Calculated properties

When the reaction NH3(g) → NH2* + H* (dissociative adsorption) at facing atoms of two dimer rows (bare Si and bare Si) on clean Si(001)-(2×1) surface (computational cell spanning 2.36 nm^2) is calculated with HSE06-D3(BJ)//r2SCAN+rVV10 (remark: not checked against measurements), the energy of adsorption of the unreacted species (exothermic taken as negative) is -1.66 eV.
When a single Cr adatom on freestanding graphene with a divacancy passivated by 4 H atoms, one per edge atom is calculated with HSE06+rVV10 on r2SCAN+rVV10 geometries (remark: the same calculation in r2SCAN+rVV10 missed its lab check; a lower state that displaces an atom of the sheet isn't counted), the E_b at the lowest-energy site, relative to the free atom (positive = bound) is 0.29 eV and the relative energy of the deepest site (zero: adatom on pristine sheet) is -0.04 eV.
We ran r2SCAN meta-GGA on S_i in beta-Si3N4 (P63/m) (in the energetically most favorable arrangement on its migration route) (remark: not checked against measurements) and found that its defect relaxation volume for q = 0 is 4.8 Å3.
We ran HSE06 hybrid DFT on O-deficient site (V_O) with added N close to the a-HfO2/a-In2O3 interface (z = 1.3 Å into amorphous In2O3, with z = 0 at interface 1) (remark: one site in one model) and found that its total spin magnetic moment (q = +4) is 1 Bohr magnetons, its d_min of the N atom (bond to O, q = +4) is 1.306 Å, its IAO atomic charge of N for the defect in charge state +4 is 0.12 e and its maximum Hirshfeld spin moment on a single atom (N), charge state +4 is 0.59 Bohr magnetons.
We ran PBE0-D3(BJ) on r2SCAN+rVV10 geometries on the reaction Si-N + H2O → Si-OH + H-N of one molecule with one Si-N bond in Si36N22C28H54 model of a-SiCN:H at 39 at% H (one bond selected for low product energy, r = 1.79 Å, CN(attacked Si) = 4 N, CN(leaving N) = 3 Si, angles to the bond at the leaving atom 112° and 127°) (remark: not checked against measurements; the glass is a bond-switching model) and found that its insertion energy of the intact molecule from the gas phase to a site beside the bond in the empty glass is 1.16 eV.
When wurtzite-structure GaN with 8.33% of its cation sites occupied by Lu (zero external stress, single Ga44Lu4N48 SQS cell, concerted ferroelectric switching via layered hexagonal geometry) is calculated with HSE06 on r2SCAN+rVV10 geometries, the theoretical band gap (at the transition state) is 2.6 eV.
We ran DFT (PBEsol) on a perovskite cell of 8 SrTiO3 units with 4 of its titanium atoms replaced by tin (1 SQS, stress = 0, SG Cc, pseudocubic a ≤ b ≤ c) (remark: the same calculation in r2SCAN+rVV10 missed its lab check; the cell is polar, so this may be a frozen ferroelectric's response; its symmetry isn't settled; omits the quantum motion that keeps real SrTiO3 non-polar) and found that its soft-mode wavenumber along a is 84 1/cm, its soft-mode frequency (E ∥ b) is 84 1/cm, its soft-mode frequency (E ∥ c) is 84 1/cm, its fraction of the a-axis ionic permittivity due to the soft mode is 0.36, its soft-mode fraction of the ionic dielectric constant along b is 0.08 and its fraction of the c-axis ionic permittivity due to the soft mode is 0.08.
We ran rev-vdW-DF2//r2SCAN+rVV10 on the reaction Al* + 3 F* + SiH4(g) → Al vacancy + AlHF2(g) + SiH3F(g) at a top Al atom (originally bonded to 3 F and 3 O) on fluorinated α-Al2O3(0001), with 10.2 F per nm² (in a rebuilt form of the surface, 1.37 nm² cell) (remark: r2SCAN+rVV10 missed its lab check on which materials etch; the starting site has a lower form; the surface has many rebuilt forms, and lower ones may exist) and found that its overall reaction energy per removed atom is 4.44 eV.